First-principles data

According to DFT-PBEsol, a thin (100)-oriented layer of Zr$_2$Ge (thickness ~8 Å, Si replacing the outermost Ge atoms) has a N(E) within ~0.2 eV of E$_F$ of 1.198 states/eV per atom. According to BEEF-vdW, a (10$\bar{1}$0) slab of Al$_3$TiZr$_2$ in No. 194 (4.7 Å thick) has a N(E) within ~0.2 eV of E$_F$ of 1.256 states/eV per atom. At the DFT-r2SCAN level, a (001) slab of rock-salt thorium mononitride in No. 225 (7.7 Å thick) shows a N(E) within ~0.2 eV of E$_F$ of 0.343 states/eV per atom. At the DFT-HSE06 level, Ru$_2$CeP$_2$ in No. 139 shows a N(E) within ~0.2 eV of E$_F$ of 0.358 states/eV per atom. At the OFR2 level, a (0001) slab of AgAu in No. 164 (9.5 Å thick) shows a N(E) within ~0.2 eV of E$_F$ of 0.280 states/eV per atom. According to DFT-PBEsol, the (100) surface of RhCu2In in I-4m2 (7.8 Å film) (remark: doubtful) has a N(E) within ~0.2 eV of E$_F$ of 0.523 states/eV per atom. At the DFT-r2SCAN level, a (100) slab of BiIn$_2$O$_5$ in No. 15 (10.3 Å thick) (remark: doubtful: the cell's symmetry or starting geometry may have kept it from a lower structure) shows a N(E) within ~0.2 eV of E$_F$ of 0.330 states/eV per atom. According to rMS-RPBEl, the (110) surface of Mg2ZrRh in P4mm (4.6 Å film) has a N(E) within ~0.2 eV of E$_F$ of 0.771 states/eV per atom. At the TM level, a (111) slab of ordered W$_{0.5}$Mo$_{0.5}$ in No. 227 (7.3 Å thick) shows a N(E) within ~0.2 eV of E$_F$ of 0.801 states/eV per atom. According to DFT-r2SCAN, a thin (110)-oriented layer of GaGe$_2$Bi (roughly 8 angstroms thick) has a N(E) within ~0.2 eV of E$_F$ of 0.155 states/eV per atom. According to DFT-PBEsol, a (110) slab of In$_2$ZnZr$_3$ in No. 123 (8.7 Å thick) has a N(E) within ~0.2 eV of E$_F$ of 0.978 states/eV per atom. At the DFT-HSE06 level, the (100) surface of Y2Pd2In in P4/mbm (11.5 Å film) shows a N(E) within ~0.2 eV of E$_F$ of 0.463 states/eV per atom. According to DFT-PBEsol, Hf$_2$N (dihafnium nitride) in No. 58 has a N(E) within ~0.2 eV of E$_F$ of 0.430 states/eV per atom. At the DFT-HSE06 level, a (100) slab of NiPt$_4$Co$_3$ in No. 139 (7.5 Å thick) shows a N(E) within ~0.2 eV of E$_F$ of 0.283 states/eV per atom, a spin polarization ratio near the Fermi energy of -36.49 % and a max. atomic spin moment m$_s$ of 2.655 μB. According to DFT-PBEsol, a (11$\bar{2}$0) slab of Au$_2$MgSrGe$_2$ in No. 164 (11.1 Å thick) (remark: doubtful) has a N(E) within ~0.2 eV of E$_F$ of 0.467 states/eV per atom. At the rMS-RPBEl level, Mo$_2$V in No. 11 shows a N(E) within ~0.2 eV of E$_F$ of 0.612 states/eV per atom. According to r2SCAN+SOC, SrPt2GaAl in I-4m2 has a N(E) within ~0.2 eV of E$_F$ of 0.437 states/eV per atom. According to DFT-HSE06, a (101) slab of Al$_4$Pd$_5$Ta in No. 123 (8.7 Å thick) has a N(E) within ~0.2 eV of E$_F$ of 0.349 states/eV per atom. At the rev-vdW-DF2 level, a (100) slab of AlRhHf in No. 62 (12.6 Å thick) shows a N(E) within ~0.2 eV of E$_F$ of 0.529 states/eV per atom. According to DFT-r2SCAN, a (100) slab of Ga$_2$ZnPdSr in No. 119 (8.7 Å thick) (remark: doubtful) has a N(E) within ~0.2 eV of E$_F$ of 0.553 states/eV per atom. According to BEEF-vdW, the (100) surface of RuCo4Ni2 in I4mm (3.8 Å film) has a N(E) within ~0.2 eV of E$_F$ of 1.461 states/eV per atom, a spin polarization ratio near the Fermi energy of -54.24 % and a max. atomic spin moment m$_s$ of 1.898 μB. At the DFT-HSE06 level, a thin (10$\bar{1}$0)-oriented layer of Co$_3$FeSc$_2$ (roughly 8 angstroms thick, using the ordered phase's crystallographic axes) shows a N(E) within ~0.2 eV of E$_F$ of 0.317 states/eV per atom, a spin polarization ratio near the Fermi energy of 21.19 % and a max. atomic spin moment m$_s$ of 2.983 μB. According to DFT (LDA), the (100) surface of V2WSi2 in P4/mbm (9.7 Å film) has a N(E) within ~0.2 eV of E$_F$ of 0.770 states/eV per atom. According to DFT-PBEsol, a (110) slab of Al$_5$Ir$_4$Nb in No. 123 (6.3 Å thick) has a N(E) within ~0.2 eV of E$_F$ of 0.624 states/eV per atom. According to r2SCAN+SOC, a (110) slab of AlZn$_4$Pd$_5$ in No. 123 (4.4 Å thick) has a N(E) within ~0.2 eV of E$_F$ of 0.420 states/eV per atom. At the DFT-HSE06 level, Co$_2$TiP$_2$ in No. 164 shows a N(E) within ~0.2 eV of E$_F$ of 0.344 states/eV per atom. At the TASK level, a (001) slab of Al$_5$Ni$_2$ in No. 15 (16.5 Å thick) shows a N(E) within ~0.2 eV of E$_F$ of 0.317 states/eV per atom. According to DFT (LDA), SnZr$_2$ in No. 194 (remark: doubtful) has a N(E) within ~0.2 eV of E$_F$ of 0.430 states/eV per atom. At the DFT-PBEsol level, a (100) slab of AuNiPdTi in No. 119 (5.8 Å thick) shows a N(E) within ~0.2 eV of E$_F$ of 0.985 states/eV per atom. At the vdW-DF-cx level, the (100) surface of LaIrPtSi2 in P4/nmm (8.4 Å film) shows a N(E) within ~0.2 eV of E$_F$ of 0.597 states/eV per atom. According to DFT-PBEsol, a (010) slab of AlIn$_2$F$_6$ in No. 12 (3.6 Å thick) has a N(E) within ~0.2 eV of E$_F$ of 0.071 states/eV per atom. According to HSEsol, the (110) surface of Mg4RhNi in P4/mmm (6.6 Å film) (remark: doubtful) has a N(E) within ~0.2 eV of E$_F$ of 0.453 states/eV per atom.